(110)-oriented rutile TiO2 whose fluorinated surface holds 5.2 terminal and 5.2 bridging F ligands per square nanometre, etch step *TiF + HCl(g) → *TiF-Cl + H (on 1 O) (HCl splitting its H-Cl bond), periodic surface cell, 1.15 nm² in area by r²SCAN+rVV10 (remark: sensitive to the slab's thickness; the surface is metastable, as it has a lower form) -> product-state length of the new Ti-Cl bond 2.30 angstrom